Calculated properties

| crystal | space group | theory | ΔE_mix vs. R-3m SiSn and R-3m SiGe [meV/atom] |
|---|---|---|---|
| Si2SnGe | P21/m | DFT-PBEsol | 22.14 |